1. scandium trialuminide in Pm-3m, No. 221, Si substituting for Al at the (111) coherent twin boundary, mirror-related twin domains: PBEsol on rescaled r²SCAN geometries (VASP) (remark: not checked against measurements) segregation energy at the site closest to the fault plane (negative = bound) -0.111 eV
2. silicon carbide in F-43m, No. 216, Al substituting for C at the (111) coherent twin boundary, ortho-twin, in the -1 charge state: PBEsol on r²SCAN geometries (remark: not checked against measurements) dopant segregation energy at the site closest to the fault plane, taken from the side of the polar fault with the lower dopant energy, negative values meaning segregation is favored 0.069 eV, dopant segregation energy at the most favorable site near the fault, taken from the side of the polar fault with the lower dopant energy, negative values meaning segregation is favored -0.012 eV
3. silicon in Fd-3m, No. 227, K interstitial at the (111) intrinsic stacking fault, defect charge of +1: r²SCAN (VASP) (remark: not checked against measurements) segregation energy at the lowest-energy site in the fault (negative = bound) -1.604 eV
4. GaN in F-43m, Y on Ga's site at the intrinsic stacking fault on (111), charge 0: PBEsol on r²SCAN geometries (remark: not checked against measurements) segregation energy at the site closest to the fault plane (negative = bound) -0.145 eV
5. copper in Fm-3m, No. 225, H interstitial at the (111) intrinsic stacking fault: RPBE on r²SCAN geometries (remark: not checked against measurements) segregation energy at the lowest-energy site in the fault (negative = bound) -0.038 eV
6. gold in Fm-3m, No. 225, bismuth on the gold sublattice at the γus configuration for (111) slip by 1/6[11-2]: PBEsol on r²SCAN geometries (remark: not checked against measurements) segregation energy at the site closest to the fault plane (negative = bound) -0.175 eV
7. ruthenium in Fm-3m, No. 225, Ni substituting for Ru at the (111) coherent twin boundary: DFT (r2SCAN) (remark: not checked against measurements) segregation energy at the site closest to the fault plane (negative = bound) 0.080 eV, E_seg at the most stable site near the fault, negative for binding -0.061 eV
8. B in place of one Nb atom 3.3 Å below the Si-terminated NbSi2(10-12) surface, B relaxes off the site: r²SCAN+rVV10 on rescaled rev-vdW-DF2 geometries (remark: the same calculation in rev-vdW-DF2 missed its lab check on pure metals; metastable, as the impurity lies lower away from the site; reference state: metastable, as the impurity lies lower away from the site) impurity segregation energy, E(this site) − E(same site type 4.1 Å deep) -1.04 eV
9. AlN in P63mc, P on N's site at the I1 stacking fault on (0001), charge 0: DFT (r2SCAN) (remark: not checked against measurements) segregation energy at the site closest to the fault plane (negative = bound) -0.228 eV, Δγ per 1% of sites (dilute random solution estimate) -1.2 mJ/m²
10. Co/Si-terminated CoSi(100) with one Si atom in the outermost plane replaced by C: RPBE on rescaled rev-vdW-DF2 geometries (remark: the same calculation in rev-vdW-DF2 missed its lab check on pure metals) impurity segregation energy, E(this site) − E(same site type 4.4 Å deep) -1.31 eV
11. Mo in Im-3m, Bi on Mo's site at the coherent twin boundary on (112): RPBE on r²SCAN geometries (remark: not checked against measurements) segregation energy at the site closest to the fault plane (negative = bound) -0.392 eV
12. iridium in Fm-3m, No. 225, silver on the iridium sublattice at the γus configuration for (111) slip by 1/6[11-2]: PBEsol on r²SCAN geometries (remark: not checked against measurements) segregation energy at the site closest to the fault plane (negative = bound) -0.307 eV
13. platinum in Fm-3m, No. 225, Li substituting for Pt at the (111) coherent twin boundary: RPBE on r²SCAN geometries (remark: not checked against measurements) segregation energy at the site closest to the fault plane (negative = bound) 0.033 eV, E_seg at the most stable site near the fault, negative for binding -0.023 eV
14. ruthenium aluminide in Pm-3m, No. 221, Si substituting for Al at the (112) antiphase boundary, displacement vector 1/2[11-1], after lateral displacement from the ideal structure: DFT (r2SCAN) (remark: not checked against measurements) segregation energy at the site closest to the fault plane (negative = bound) 0.263 eV, E_seg at the most stable site near the fault, negative for binding 0.209 eV
15. germanium in Fd-3m, No. 227, vanadium replacing germanium at the intrinsic stacking fault on the (111) plane, defect charge of +1: r²SCAN (VASP) (remark: not checked against measurements; the charge may not stay on the guest) segregation energy at the site closest to the fault plane (negative = bound) -0.036 eV, E_seg at the most stable site near the fault, negative for binding -0.037 eV
16. boron phosphide in F-43m, No. 216, As substituting for P at the (111) coherent twin boundary, ortho-twin, in the 0 charge state: r²SCAN (VASP) (remark: not checked against measurements) segregation energy at the site closest to the fault plane (negative = bound) -0.048 eV
17. cadmium telluride in F-43m, No. 216, Cl substituting for Te at the (111) coherent twin boundary, ortho-twin, in the +1 charge state: HSE06 on r²SCAN geometries (remark: not checked against measurements) dopant segregation energy at the site closest to the fault plane, taken from the side of the polar fault with the lower dopant energy, negative values meaning segregation is favored -0.012 eV
18. tungsten in Im-3m, No. 229, phosphorus on the tungsten sublattice at the γus configuration for (112) slip by 1/2[11-1]: DFT (r2SCAN) (remark: not checked against measurements) segregation energy at the site closest to the fault plane (negative = bound) -1.854 eV
19. indium nitride in P6_3mc, No. 186, Si_N at the inversion domain boundary with the IDB* structure on the (10-10) plane, defect charge of -1: HSE06 on r²SCAN geometries (remark: not checked against measurements) segregation energy at the site closest to the fault plane (negative = bound) 0.213 eV, E_seg at the most stable site near the fault, negative for binding -0.007 eV
20. silver in Fm-3m, No. 225, N interstitial at the (111) intrinsic stacking fault: r²SCAN (VASP) (remark: not checked against measurements) segregation energy at the lowest-energy site in the fault (negative = bound) -0.192 eV
21. C in place of one Si atom 3.0 Å below the Si-terminated NiSi2(111) surface, C relaxes off the site: RPBE on rescaled rev-vdW-DF2 geometries (remark: the same calculation in rev-vdW-DF2 missed its lab check on pure metals; a whole plane shifted sideways, so it may depend on the slab's size; reference state: a whole plane shifted sideways, so it may depend on the slab's size) impurity segregation energy, E(this site) − E(same site type 4.6 Å deep) -0.12 eV
22. Rh in Fm-3m, Cu on Rh's site at the coherent twin boundary on (111): RPBE on r²SCAN geometries (remark: not checked against measurements) segregation energy at the site closest to the fault plane (negative = bound) -0.071 eV
23. gallium arsenide in F-43m, No. 216, Ge substituting for As at the (111) coherent twin boundary, ortho-twin, in the -1 charge state: r²SCAN (VASP) (remark: not checked against measurements; uncertain by about 0.005 eV from the potential step across the fault) dopant segregation energy at the site closest to the fault plane, taken from the side of the polar fault with the lower dopant energy, negative values meaning segregation is favored 0.015 eV, dopant segregation energy at the most favorable site near the fault, taken from the side of the polar fault with the lower dopant energy, negative values meaning segregation is favored 0.000 eV
24. zinc selenide in F-43m, No. 216, Al_Zn at the ISF on the (111) plane, defect charge of +1: HSE06 on r²SCAN geometries (remark: not checked against measurements) dopant segregation energy at the site closest to the fault plane, taken from the side of the polar fault with the lower dopant energy, negative values meaning segregation is favored 0.000 eV, dopant segregation energy at the most favorable site near the fault, taken from the side of the polar fault with the lower dopant energy, negative values meaning segregation is favored -0.010 eV